Calculated properties

4H-carborundum, -1.5% biaxial strain in the (11-20) plane, other dimensions held by DFT (r2SCAN) → energy relative to the unstrained structure 9.076 meV atom⁻¹, mean biaxial stress (tension positive) -9.545 GPa
Cd2Mg2STe3 [Pmm2] by PET-OMAD-S (machine-learned potential) → mean atomic volume 30.9 Å³/atom
BaMg₄Ga₂Al [#123] by DFT (PBEsol) (remark: without LO-TO splitting) → highest-frequency Γ mode without LO–TO splitting 291 cm⁻¹
RuCu₈ [#139], at 3 GPa by DFT (PBEsol) → mean atomic volume 11.4 Å³/atom
Y₂ZrP₃ [#139], +0.5% biaxial strain in the (001) plane by rev-vdW-DF2 → calculated band-gap energy 0.00 eV
ScBiSb₂Se₂Te₄ [#6], +1.5% biaxial strain in the (010) plane by PET-MAD-S 1.6+D3(BJ) (machine-learned potential) → energy relative to the unstrained structure 2.178 meV atom⁻¹, mean biaxial stress (tension positive) 0.711 GPa
ZrGe2O6 [P-31m], +4.5% shear strain between [11-20] and [0001] by rigid-ion Morse (force field) → energy relative to the unstrained structure 11.88 meV atom⁻¹, shearing stress (τ) 8.160 GPa
TaPd₂ [#71], +2.4% biaxial strain in the (001) plane by DFT (LDA) → mean Fermi velocity ⟨vF⟩ 5.211 10⁵ m/s, energy relative to the unstrained structure 21.78 meV atom⁻¹, mean biaxial stress (tension positive) 9.573 GPa
Y₆InBiO₂ [#225] by AM05 (remark: doubtful: it includes the strain energy of another functional's geometry) → ΔEf -1.43 eV/atom
SrMgTe₂ [#166] by r²SCAN0 → calculated band-gap energy 3.38 eV
TiPdGe [#189] by r²SCAN+rVV10 → electronic DOS in a window of about ±0.2 eV centered on the Fermi energy 0.475 states/eV per atom
Co₃Ag₂Sn [#12] by PBEsol+SOC → electronic DOS in a window of about ±0.2 eV centered on the Fermi energy 0.886 states/eV per atom, maximum local spin moment 1.773 μ_B, magnitude of the largest atomic orbital magnetic moment 0.103 μ_B
RbO₂Cl [#63], -0.5% biaxial strain in the (001) plane by DFT (LDA) → energy relative to the unstrained structure 0.153 meV atom⁻¹, mean biaxial stress (tension positive) -0.272 GPa
GaAlN₂ [#156], -1.2% biaxial strain in the (10-10) plane by BEEF-vdW → mean atomic volume 11.1 Å³/atom
Ga₄GeO₄ [#82] by SevenNet-l3i5 (machine-learned potential) → c44 29.97 GPa, polycrystalline Poisson's ratio ν (Hill average) 0.353, aggregate compressional wave velocity VP 4.537 km s⁻¹, aggregate shear-wave velocity VS 2.165 km s⁻¹, ΘD (elastic) 283.9 K
CuPd2In3 [P4/mmm] by PET-MAD-S 1.6 (machine-learned potential) → c44 45.29 GPa, polycrystalline Poisson's ratio ν (Hill average) 0.393